Calculated properties

La5MgIr3O16 in P-1; DFT (r2SCAN); mean atomic volume 13 Å³/atom